formula & symmetry & system & functional & remark & result \\
\hline
ordered Hg$_{0.2}$Zn$_{0.8}$Te & Imm2 & (100) slab, 6.5 Å slab & PBEsol & - & electron affinity 3.7 eV \\
Nb$_3$GaC$_2$ & P6$_3$/mmc & Zr-on-Nb substitution (ZrNb) (3-fold site), sublattice concentration 1/24 & optB88-vdW & doubtful: it includes the strain energy of another functional's geometry & substitution energy -0.6 eV \\
MnAu$_2$Zn & Fm$\bar{3}$m & (110) slab, 4.4 Å slab & PBEsol & - & surface energy 1.2 J/m² \\
Ti6Al2O & Fm-3m & neutral Al vacancy, 36-atom cell & r²SCAN & doubtful: the moment doesn't fit the electron count, so bands are partly filled on this k-mesh & net spin moment of the cell 3.887 μB; largest spin moment on one atom 0.184 μB \\